{"compound": "C12H6O3", "space_group": "C2/c, #15", "method": "r²SCAN+rVV10", "hole mass (along c) [m_e]": 1.5, "hole mass (along b) [m_e]": 3.2}
{"compound": "As2La", "space_group": "P2_1/c, #14", "method": "r²SCAN+rVV10", "calculated band gap [eV]": 0.29}
{"compound": "C14H26N2O8", "space_group": "C2, #5", "method": "r²SCAN+rVV10", "nearest neighbours (H–N) [Å]": 1.04, "nearest neighbours (H–O) [Å]": 1.05, "nearest neighbours (C–H) [Å]": 1.09, "nearest neighbours (C–O) [Å]": 1.23}
{"compound": "Ba2BrClH2", "space_group": "P4mm, #99", "method": "DFT-r2SCAN", "electron mass (in the ab plane) [m_e]": 0.47, "electron mass (along c) [m_e]": 0.84}
{"compound": "AsCsF3I", "space_group": "C2/m, #12", "method": "DFT-r2SCAN", "mean Bader basin volume (Cs) [Å³]": 39.3, "mean Bader basin volume (As) [Å³]": 16.3, "mean Bader basin volume (I) [Å³]": 53.9, "mean Bader basin volume (F) [Å³]": 16.1}
{"compound": "Au5MgSc4", "space_group": "P4/mmm, #123", "method": "DFT-r2SCAN", "electrons per atom (filled shells, Sc 3d)": 1.9, "band centre from the Fermi level (filled shells, Sc 3d) [eV]": -2.51, "electrons per atom (filled shells, Au 5d)": 9.6, "band centre from the Fermi level (filled shells, Au 5d) [eV]": -5.19}
{"compound": "AgCuF3", "space_group": "Imma, #74", "method": "DFT-r2SCAN", "magnetisation [T]": 0.19, "spin polarisation at Fermi level [%]": -100}
{"compound": "F6GePu", "space_group": "R-3m, #166", "method": "r²SCAN+U", "nearest neighbours (Pu–F) [Å]": 2.17, "nearest neighbours (Ge–F) [Å]": 2.21}
{"compound": "CaFPRu", "space_group": "P4/nmm, #129", "system": "Ru-99 Mossbauer data", "method": "DFT-r2SCAN", "isomer shift against Ru metal (Ru) [mm/s]": -0.35, "quadrupole coupling (Ru) [mm/s]": 0.49, "field gradient Vzz (Ru) [×10²¹ V/m²]": 6.31, "field gradient's asymmetry (Ru)": 0.00}
{"compound": "Au4GaGe3Sr2", "space_group": "P-4m2, #115", "method": "DFT-r2SCAN", "resistivity times mean free path along worst axis [×10⁻¹⁶ Ω m²]": 19.3}
{"compound": "Ce3K4S8", "space_group": "R-3m, #166", "method": "r²SCAN+rVV10", "distance to the next valence band [eV]": 0.13}
{"compound": "CaIn2Sb2", "space_group": "R-3m", "method": "r²SCAN+rVV10", "absorption of a small sphere in water (400 to 700 nm) [μm²/μm³]": 6.8, "absorption of a small sphere in water (700 to 1350 nm) [μm²/μm³]": 1.1}
{"compound": "PSc", "space_group": "P6_3/mmc, #194", "method": "DFT-r2SCAN", "electrons per atom (filled shells, Sc 3d)": 1.7, "electrons per atom (filled shells, P 3p)": 4.1, "band centre from the Fermi level (filled shells, P 3p) [eV]": -2.57}
{"compound": "Ag2As2La", "space_group": "I4/mmm, #139", "method": "DFT-r2SCAN", "nearest neighbours (Ag–As) [Å]": 2.73, "nearest neighbours (La–As) [Å]": 3.24}
{"compound": "FrLiSO3·2H2O", "space_group": "Cm, #8", "method": "DFT-r2SCAN", "electrons per atom (filled shells, H 1s)": 0.4, "band centre from the valence band top (filled shells, H 1s) [eV]": -7.77, "electrons per atom (filled shells, S 3p)": 2.1, "band centre from the valence band top (filled shells, S 3p) [eV]": -5.08, "electrons per atom (filled shells, O 2p)": 5.0, "band centre from the valence band top (filled shells, O 2p) [eV]": -3.86}
{"compound": "Ag2Hg3US6", "space_group": "C2/m", "method": "r²SCAN+rVV10", "hole mass (at 11° from [101]) [m_e]": 0.66, "hole mass (along b) [m_e]": 1.2, "hole mass (at 15° from [10−1]) [m_e]": 5.2}
{"compound": "NbRu6Sc5", "space_group": "Immm, #71", "method": "DFT-r2SCAN", "remark": "metallic, and in good metals electrons carry most of the heat", "bulk over shear modulus": 2.25, "longitudinal sound speed [km/s]": 5.81, "transverse sound speed [km/s]": 3.07, "mean sound speed [km/s]": 3.43, "Debye temperature [K]": 404, "minimum lattice thermal conductivity [W/(m K)]": 1.0}
{"compound": "Hf3Pd12Bi", "space_group": "P4/mmm", "method": "DFT-r2SCAN", "calculated band gap with spin-orbit coupling [eV]": 0.00}
{"compound": "ordered CdTe0.5S0.5", "space_group": "P-4m2, #115", "method": "r²SCAN+rVV10", "elastic constant (C11) [GPa]": 77.7, "elastic constant (C12) [GPa]": 32.4, "elastic constant (C13) [GPa]": 45.4, "elastic constant (C33) [GPa]": 59.9, "elastic constant (C44) [GPa]": 18.8, "elastic constant (C66) [GPa]": 8.7}
{"compound": "Co3U", "space_group": "R-3m, #166", "method": "DFT-r2SCAN", "states at the Fermi level per eV per atom of its element (U 6d)": 0.45, "states at the Fermi level per eV per atom of its element (U 5f)": 1.31, "states at the Fermi level per eV per atom of its element (Co 3d)": 0.71}
{"compound": "As3C3Nb4Ta2", "space_group": "C2/c, #15", "method": "DFT-r2SCAN", "volume [Å³ per atom]": 14.3}
{"compound": "GdIS", "space_group": "Pmmn, #59", "method": "DFT-HSE06", "calculated band gap [eV]": 3.54}
{"compound": "Y5Mg24", "space_group": "I-43m", "method": "DFT-r2SCAN", "nearest neighbours (Mg–Mg) [Å]": 2.87, "nearest neighbours (Y–Mg) [Å]": 3.23}
{"compound": "BrFPb", "space_group": "P4/nmm, #129", "method": "DFT-r2SCAN", "distance to the next valence band [eV]": 0.52}
{"compound": "Nb6MnGa", "space_group": "Pm-3", "method": "DFT-r2SCAN", "colour CIELAB (L*)": 83, "colour CIELAB (a*)": 0.00, "colour CIELAB (b*)": 3, "colour CIELAB (C*)": 3}
{"compound": "Mo2O11P2", "space_group": "Pnma, #62", "method": "r²SCAN shifted to the HSE06 gap", "onset of direct absorption at 1 per μm [eV]": 3.19, "calculated onset above band gap [eV]": 0.11, "onset of direct absorption at 10 per μm [eV]": 3.39, "direct absorption at 589 nm [per μm]": 0.00, "efficiency of an ideal solar cell 0.5 μm thick by direct absorption [%]": 2.7}
{"compound": "AlGaY", "space_group": "Pnma, #62", "method": "DFT-r2SCAN", "bulk modulus [GPa]": 82}
{"compound": "BaFeKO3", "space_group": "Cmce, #64", "method": "r²SCAN+U shifted to the HSE06 gap", "refractive index at 589 nm (along a)": 1.85, "refractive index at 589 nm (along b)": 1.89, "refractive index at 589 nm (along c)": 1.89}
{"compound": "Cd3Mn2Te5", "space_group": "I-4m2, #119", "method": "r²SCAN+rVV10 shifted to the HSE06 gap", "refractive index at 589 nm (across c)": 2.96, "refractive index at 589 nm (along c)": 2.97}
{"compound": "BiLaO4", "space_group": "P2_1/c, #14", "method": "r²SCAN with spin–orbit coupling", "valence spin splitting [meV]": 0.00, "valence spin splitting coefficient α [eV Å]": 0.00, "conduction spin splitting [meV]": 0.00, "conduction spin splitting coefficient α [eV Å]": 0.00}
{"compound": "Br2Pb2Se", "space_group": "R-3m, #166", "method": "r²SCAN+rVV10", "electron density of states mass [m_e]": 0.38, "effective density of conduction states at 300 K [per cm³]": 5.8e+18, "distance to the next conduction band [eV]": 1.32, "hole mass [m_e]": 0.63, "hole density of states mass [m_e]": 0.60, "effective density of valence states at 300 K [per cm³]": 1.2e+19}
{"compound": "CdCr2NdO8", "space_group": "I-4m2, #119", "method": "r²SCAN+U shifted to the HSE06 gap", "refractive index at 589 nm (across c)": 1.50, "refractive index at 589 nm (along c)": 2.74}